DFT results

According to DFT (PBE), a (010)-cut slab of LiBC5 (about 12 Å thick ({10-10} on the underlying hexagonal axes), with Ge for the outermost C) has a nearest-neighbor distance averaged over all atoms of 1.607 Å, a distance between the outermost atomic planes of 12.31 Å and a substituent–host NN distance in the slab of 1.803 Å.
According to r2SCAN+D3(BJ), the neutral point defect Te_Bi (site 1 of 3) in Bi3SbS2Te4 (No. 8) (30-atom cell) (remark: doubtful) has a M_tot per cell of 0.334 Bohr magnetons and a maximum local spin moment of 0.084 Bohr magnetons.
According to DFT (PBE), the point defect Cd_Al (6-fold site) in InGaAl2O6 (No. 8) (1 in 6) has a substitutional energy of 6.0 eV.
According to r2SCAN+rVV10, the (010) In2GaAsSb2 surface (No. 44) (19.9 Å film) has an electron affinity of 4.6 eV.
At the vdW-DF level, the (11-20) Mg2CdZnO4 surface (No. 160) (7.8 Å film) shows an electron affinity of 4.2 eV.
According to DFT (PBEsol), Sc2MnS3 (No. 71) (remark: not the ground state) has a volume of 17 A^3/atom.
According to DFT (PBEsol), a neutral Bi vacancy in TlBiSeTe (R3m) (28-atom cell, from the pure elements) has a defect formation energy of 2.6 eV.
At the DFT (PBEsol) level, the (11-20) face of FePt (iron platinum) (No. 166) (9.4 Å film) shows a WF of 4.7 eV.
At the DFT-LDA level, the neutral point defect V_In (11-fold site) in In2Bi (No. 194) (36-atom cell) shows an average outward movement of the atoms coordinating the defect site of -0.068 Å and a largest displacement magnitude among host-lattice atoms of 0.141 Å.
At the DFT (PBEsol) level, the point defect Cl_S in PtS2 (platinum(IV) sulfide) (No. 164) (under -0.8% of biaxial strain in the (0001) plane, 1 in 18) (remark: doubtful) shows a M_tot per cell of 0.001 Bohr magnetons and a maximum local spin moment of 0.000 Bohr magnetons.
According to PBEsol+D3(BJ), the point defect P_S (site 2 of 2) in Mg5S4Se (No. 119) (25% P) (remark: doubtful) has a M_tot per cell of 0.333 Bohr magnetons and a maximum local spin moment of 0.176 Bohr magnetons.
At the DFT (PBE) level, a neutral S-on-Se antisite in a sheet of Sn2SeS3 (36-atom cell) shows a distance between the outermost atomic planes of 3.294 Å, an average outward movement of the atoms coordinating the defect site of -0.002 Å and a largest displacement magnitude among host-lattice atoms of 0.033 Å.
At the PBE+D3(BJ) level, a 2D slab of InGaSe2 (No. 160) (3 layers) shows a cleaving energy of 0.3 J m⁻².
According to DFT (PBEsol), SmOCl (P4/nmm) has a density of electronic states g(E) within roughly 0.2 eV on either side of the Fermi level of 2.390 states/eV per atom, a spin polarisation in the vicinity of the Fermi level of 100 % and a maximum local spin moment of 4.971 Bohr magnetons.
At the DFT (PBEsol) level, the (010) orthorhombic tungsten diphosphide surface (5.6 Å film) shows a γ_surf of 1.7 J m⁻².
At the DFT (PBEsol) level, ZnPbNP (No. 156) shows a volume of 19 A^3/atom.